Computed values

CH4As2O in P-421m, No. 113, at 3 GPa by r2SCAN+rVV10 (remark: doubtful) => mean electron effective mass 0.72 electron masses
Na2CaSe2 in P-3m1, No. 164 by vdW-DF3-opt1 => calculated band gap 2.32 eV